crystal, space group, functional, surface formation energy [J/m²]
Y4ZnGa3(001), No. 44, r2SCAN, 0.9
Y2N(0001), No. 166, r2SCAN+rVV10, 1.2
BaPd2O4(110), No. 88, r2SCAN, 1.1
NbMo4(201), No. 12, r2SCAN, 3.2